Simulation summary

RPBE on rescaled r²SCAN geometries predicts that a free-standing 1.01 nm diameter [100] nanowire of TaC (Fm-3m) (32 atoms per repeat, as Ta16C16) (remark: this method missed its lab check on elements' work functions) has a work function of 3.55 eV.
PBEsol on HSE06 geometries predicts that a substitutional Re impurity at the Si site (Re_Si) in α-quartz silicon dioxide (P3_221) (charge +2, spin 1/2, about C2 symmetry, nucleus: Si with 4 O at 1.58 to 1.72 Å, 3.27 Å from the atom with the most spin, mean of 2 alike) (remark: the isotropic part lacks core polarization) has an isotropic ²⁹Si hyperfine coupling a of -13.1 MHz and an axial ²⁹Si hyperfine coupling b (A∥ = a + 2b) of -1.58 MHz.
r²SCAN+rVV10 gives one Ar atom in glassy MgSiO3 (at one cell's bottleneck, in a ring of 3 Mg, 3 Si and 6 O atoms, centred 2.03 Å from the nearest atom of the undisturbed glass, closest contact Ar to O 2.60 Å) (remark: not checked against measurements; a learned potential made the glass; bonds of the glass change; one of the path's saddles is unconfirmed, so the barrier may be too low; a lower path may be missing) a barrier to permeation (highest point of the easiest path through the glass, relative to the free gas) of 3.89 eV, a barrier to diffusion (highest point of the easiest path through the glass, relative to the lowest site) of 3.64 eV and a zero-point correction to the barrier to permeation of 0.03 eV.
r²SCAN+rVV10//rev-vdW-DF2 predicts that the reaction SiCl4* → SiCl3* + Cl* on Ni-terminated δ-Ni2Si(100) (axes b < a < c) precovered with 5.7 Cl per nm² (cell cross-section 1.05 nm^2) (remark: the same calculation in rev-vdW-DF2 missed its lab check on clean surfaces' barriers; any barrier to entering the layer is left out; DFT didn't follow the whole path) has an energy of the transition state relative to the gas-phase reactant of -0.07 eV.
binary-encounter-Bethe (BEB) theory on Hartree-Fock orbitals with an ωB97M-V threshold gives gaseous Si(OMe)3(OPh) (name: trimethoxy(phenoxy)silane) (remark: this method missed its lab check) a peak total electron-impact ionization cross section of 27.9 Å².
RPBE on r²SCAN geometries gives Pd on N's site in HfN (Fm-3m) (rich limits set by the pure elements or spontaneous vacancies, ignoring other compounds) (remark: not checked against measurements) a solution energy (Hf-rich, Pd from bulk Pd) of 3.07 eV and a solution energy (N-rich, Pd from bulk Pd) of 3.84 eV.
r2SCAN predicts that a Ga atom (bonded to 4 O; 2.39 Å from the defect) at interstitial H (charge +1; as a hydroxyl; nearest metals Ga at 2.4 Å, Ga at 2.5 Å, Ga at 2.6 Å, Ga at 2.8 Å and Ga at 3.1 Å) in amorphous indium gallium oxide with an atomic In:Ga ratio of 1:5 (remark: such values missed their lab check; a learned potential made the glass; includes a lasting rearrangement of the glass) has a quadrupole coupling C_Q of ⁷¹Ga of -17.4 MHz and a field-gradient asymmetry η of 0.62.
DD-r²SCAN gives the La–vacancy complex (La_Zr–V_O) in ordered Hf0.5Zr0.5O2 (Pc) (at an O site coordinated by 1 Hf and 2 Zr (mean distance 2.11 Å), magnetic moment 1 μB in charge state 0 and 0 μB in charge state -1) (remark: the host also self-traps holes; such values missed their lab check) an emission width at 0 K (hole capture at charge -1) of 0.49 eV.
ωB97M-V/C-PCM//B3LYP-D4 predicts that F⁻-induced rupture of the Si–Si bond in the model SiGe cluster Si(OH)3-Si(GeH3)3 in water (3 additional explicit H₂O, etchant at 1 mol L⁻¹, associative reaction path) (remark: this method missed its lab check) has a Gibbs energy barrier at 25 °C (largest rise from the reactants or any minimum reached first) of 40.0 kJ/mol and a log10 of the Eyring rate per bond in s⁻¹ (25 °C, 1 mol/L of etchant) of 5.8.
ωB97M-V//ωB97X-D3(BJ) gives the reactant complex of the gas-phase insertion Mo((CH3)3CN)2Cl2 + SiF2 → Mo((CH3)3CN)2(SiClF2)Cl (S = 0) (remark: not checked against measurements) an enthalpy at 298 K relative to the separated reactants of -28.2 kJ/mol.
r2SCAN predicts that an In atom (bonded to 5 O; 3.85 Å from the defect) at an O vacancy holding one H (charge +1; as H on metal; the missing O was bonded to 2 In and 1 Zn; nearest metals Zn at 1.8 Å, In at 2.0 Å, In at 2.3 Å, In at 3.2 Å and Zn at 3.5 Å) in amorphous In-Zn oxide (In:Zn = 1:2) (remark: such values missed their lab check, which had only other elements; a learned potential made the glass) has a quadrupole coupling C_Q of ¹¹⁵In of 162 MHz and a field-gradient asymmetry η of 0.65.
r2SCAN predicts that an O atom (bonded to 3 In and 1 Ga; 3.56 Å from the defect) at an O vacancy holding two H (charge +2; as one H on metal and a hydroxyl; the missing O was bonded to 3 In and 1 Ga; nearest metals In at 2.1 Å, In at 2.2 Å, Ga at 2.4 Å, In at 2.4 Å and Ga at 3.7 Å) in a-In–Ga–Zn–O with cation ratio In:Ga:Zn = 3:2:1 (remark: not checked against measurements; a learned potential made the glass; without the cell's charged background, about 0.2 eV higher per unit of positive charge; with the core hole its sign may differ) has an initial-state O 1s binding-energy shift (relative to its element's mean in the defect-free film) of 0.45 eV and an initial-state O 1s binding-energy shift (relative to the same atom without the defect) of 0.09 eV.
RPBE//r²SCAN+rVV10 gives the reaction N-WCl4* + N2H4 → N-WCl3(NHNH2)* + HCl (co-reactant's ligand exchange; following N-H* + WCl5 → N-WCl4* + HCl; the grafted W is bonded to one N of the surface; one surface proton has also moved) on β-Si3N4(0001) with 6.0 NH2 and 6.0 NH per nm² (1.50 nm² cell) (remark: not checked against measurements) an adsorption energy before reaction (negative if bound) of -0.43 eV, a reaction energy (from the separated reactants to the separated products) of 0.73 eV, a reaction energy (from the separated reactants to the separated products, at the best site found) of 0.46 eV, a reaction energy (from the separated reactants to the adsorbed products, before desorption) of 0.62 eV and a desorption energy of the gaseous product of 0.11 eV.
r²SCAN ΔSCF on HSE06 geometries predicts that a Si atom (bonded to 3 O at 1.59 to 1.73 Å and 1 N at 1.68 Å; 1.8 Å from the defect's centre; 1.4 Å into the amorphous Si4O5N2 from the interface) at an N vacancy (charge +1; 1.9 Å into the amorphous Si4O5N2 from the interface) in a stack of (001)Si/Si4O5N2 structure (remark: atoms' shifts narrowly missed their lab check; one small model of the interface; atoms move off their sites; the frozen core made Si's shifts 12% too large in test molecules) has a core-level Si 2p binding-energy shift (relative to the same atom without the defect) of 1.47 eV.
r²SCAN+rVV10 predicts that the reaction C3H8(g) → CH(CH3)2* + H* (dissociative adsorption; CH(CH3)2 goes to the Al adatom and H to the N rest atom) at an adatom and the nearest rest atom (bare Al and bare N) on bare AlN(000-1)-2×2 surface with Al adatoms (periodic surface cell, 1.00 nm²) has a zero-point correction to the activation barrier (from the adsorbed state) of -0.19 eV, a zero-point correction to the transition-state energy (relative to the separated reactants) of -0.15 eV, a zero-point correction to the adsorption energy before reaction of 0.03 eV and a zero-point correction to the reaction energy (from the separated reactants to the product) of 0.01 eV.
r²SCAN+rVV10 gives one Ar atom in amorphous ZrSiO4 (at one cell's bottleneck, in a ring of 2 Zr, 3 Si and 5 O atoms, centred 1.68 Å from the nearest atom of the undisturbed glass, closest contact Ar to O 2.59 Å) (remark: not checked against measurements; a learned potential made the glass; bonds of the glass change) a barrier to permeation (highest point of the easiest path through the glass, relative to the free gas) of 2.58 eV, a barrier to diffusion (highest point of the easiest path through the glass, relative to the lowest site) of 2.33 eV and a zero-point correction to the barrier to permeation of 0.03 eV.
collision theory for hard spheres 5 Å across predicts that the gas-phase ligand-exchange reaction WH(CH3)5 + BH3 → WH2(CH3)4 + BH2CH3 (remark: not checked against measurements; no saddle was found, and the real rate may be far lower) has a log10 of an upper bound on the rate constant in cm³ molecule⁻¹ s⁻¹ (100 °C, high-pressure limit) of -9.2, a log10 of an upper bound on the rate constant in cm³ molecule⁻¹ s⁻¹ (200 °C, high-pressure limit) of -9.2, a log10 of an upper bound on the rate constant in cm³ molecule⁻¹ s⁻¹ (300 °C, high-pressure limit) of -9.1 and a log10 of an upper bound on the rate constant in cm³ molecule⁻¹ s⁻¹ (400 °C, high-pressure limit) of -9.1.
RPBE//rev-vdW-DF2 gives CH3CH2OH on Rh(111) in the presence of preadsorbed Cp (1.9 × 10¹⁴ cm⁻²) (cell cross-section 1.57 nm^2) (remark: the same calculation in rev-vdW-DF2 missed its lab check on clean surfaces; the clean surface's cell may differ in width; it binds differently on the clean surface) a change in adsorption energy from the clean surface (positive if weaker) of 0.21 eV.
HSE06 gives interstitial Ta (Ta_i) in zinc-blende gallium(III) arsenide (charge +2, spin 3/2, about Td symmetry, nucleus: Ga with 4 As at 2.37 to 2.54 Å and 1 Ta at 2.68 Å, 2.68 Å from the atom with the most spin, mean of 4 alike) a net spin on the atom (in its Voronoi cell) of 0.054 electrons, a net s spin on the atom (in its PAW sphere) of -0.006 electrons and a net d spin on the atom (in its PAW sphere) of 0.035 electrons.
binary-encounter-Bethe (BEB) theory on G0W0 levels//ωB97X-D3(BJ) predicts that gaseous InMeCl2 (name: dichloro(methyl)indium) (remark: this method missed its lab check) has a peak total electron-impact ionization cross section of 14.1 Å².
LDA predicts that layered hexagonal GaN alloyed with Sr and Si (4.17% and 4.17% of the cation sublattice, respectively), flat layers imposed (zero pressure, one Ga44Sr2Si2N48 SQS) (remark: not checked against measurements) has a lattice constant a of 3.311 Å and a lattice constant c of 4.655 Å.
ωB97M-V/SMD//B3LYP-D4 gives the aqueous cleavage of the Si-Ge bond of Si(GeH3)(SiH3)(OH)-GeH3 (a cluster model of SiGe) by F⁻ (3 further explicit waters, etchant at 1 mol/L, associative path) (remark: this method missed its lab check) an electronic energy of the reactant complex relative to the separated reactants of -49.6 kJ/mol, an electronic energy of the first intermediate relative to the separated reactants (adduct) of -45.2 kJ/mol, an electronic energy of the second intermediate relative to the separated reactants (with the bond broken and a new group on the center) of -40.4 kJ/mol, an electronic energy of the third transition state relative to the separated reactants (H transfer) of -10.0 kJ/mol and an electronic energy of the product complex relative to the separated reactants of -102.5 kJ/mol.
RPBE-D3(0) on r²SCAN+rVV10 geometries predicts that one P atom on free-standing monolayer 1H-WS2 with one S vacancy in the upper face (remark: r2SCAN+rVV10 missed the one such barrier measured; bonds of the sheet break open; new bonds form within the sheet; a lower path may be missing; partly strain, at r2SCAN+rVV10's lattice constant) has an energy relative to the free atom (at the transition state for passing through) of 2.27 eV and an energy relative to an adatom on the pristine sheet (at the transition state for passing through) of 2.98 eV.
ωB97M-V/SMD//B3LYP-D4 with 12 explicit outer waters gives [Ir(SO4)(H2O)5]+ (solvent: water) (octahedral, singlet, ligand bound by 1 sulfuryl O; ligand, in any protonation state: sulfate) a total intrinsic atomic orbital charge on the outer waters of 0.55 e.
DD-PBE0 on HSE06 geometries gives the Ca–Cl complex (Ca_Zr–Cl_O) in baddeleyite (zirconium oxide) (charge 0, spin 1/2, on the O site with 3 Zr at a mean 2.09 Å, about C1 symmetry, nucleus: Zr with 6 O at 2.06 to 2.19 Å and 1 Cl at 2.48 Å, 4.42 Å from the atom with the most spin) (remark: this charge is never the stable one; the isotropic part is numerically unsure by about 3 MHz; the isotropic part lacks core polarization) an isotropic ⁹¹Zr hyperfine coupling a of -1.98 MHz.
DD-r²SCAN gives S on C's site next to interstitial H in 4H-SiC (P63mc) (on the quasi-cubic site of C, net spin 0 μB at charge +3 and 1 μB at charge +2) (remark: a lower electronic state was found; it has rearranged away from the named sites; one charge is never the lowest (negative U); the pair isn't bound at some charges; from an extrapolated curve; such values missed their lab check) a relaxation energy (charge +2, from the geometry of charge +3) of 1.14 eV.
r²SCAN on HSE06 geometries gives a substitutional Y impurity at the Si site (Y_Si) in zinc-blende Si0.5Ge0.5 (an ordered alloy, charge 0, spin 1/2, about Cs symmetry, nucleus: Y with 4 Ge at 2.73 to 2.82 Å and 1 Si at 3.33 Å, part of the defect, 2.82 Å from the atom with the most spin) (remark: sensitive to the k-mesh; rough, as it's sensitive to the k-mesh; the isotropic part lacks core polarization) an isotropic ⁸⁹Y hyperfine coupling a of -8.39 MHz and an axial ⁸⁹Y hyperfine coupling b (A∥ = a + 2b) of -5.27 MHz.
BEEF-vdW on rescaled rev-vdW-DF2 geometries predicts that Rh in place of one Si atom 1.9 Å below the Si-terminated PtSi(011) surface (axes b < a < c) (remark: the same calculation in rev-vdW-DF2 missed its lab check on pure metals) has a substitution energy (Rh taken from solid Rh, Si returned to solid Si) of 1.29 eV and a segregation energy (from the like site 5.1 Å deep, negative if this site is favored) of -0.13 eV.
PBEsol predicts that a single adatom of Pd at a step of type A (square microfacet) on Ir(111) (remark: the same calculation in r2SCAN+rVV10 missed its lab check on barriers) has a hopping barrier on the upper terrace of 0.199 eV, a hopping barrier along the step's foot of 0.705 eV, a barrier for descending the step by a hop, from its upper edge of 0.486 eV and a Ehrlich-Schwoebel barrier by a hop (descent saddle less terrace saddle) of 0.178 eV.
LC-ωPBE-D3(BJ)/SMD//B3LYP-D4 gives the aqueous cleavage of the Si-H bond of SiH2(SiH3)-H (a cluster model of silicon) by water (helped by NH3) (3 further explicit waters, etchant at 1 mol/L, associative path) (remark: this method missed its lab check) a Gibbs energy barrier at 25 °C (largest rise from the reactants or any minimum reached first) of 89.8 kJ/mol and a log10 of the Eyring rate per bond in s⁻¹ (25 °C, 1 mol/L of etchant) of -2.9.
DD-PBE0 on r²SCAN geometries gives an extra Rh atom in amorphous SiOₓ with x = 1.5 (mean over cells' lowest sites) (remark: not checked against measurements; the glass is a bond-switching model; charge or spin leaves the guest in some cells) a transition level above valence band (+2/+1) of 0.72 eV.
HSE06 on r²SCAN geometries gives an In atom (bonded to 5 O; 3.97 Å from the defect) at an O vacancy holding two H (charge 0; as two H on metals; the missing O was bonded to 1 In, 1 Ga and 2 Zn; nearest metals Ga at 1.6 Å, Zn at 1.9 Å, In at 2.5 Å, Zn at 2.7 Å and Zn at 3.4 Å) in a-In–Ga–Zn–O with cation ratio In:Ga:Zn = 4:2:3 (remark: such values missed their lab check, which had only other elements; a learned potential made the glass) a quadrupole coupling C_Q of ¹¹⁵In of -214 MHz.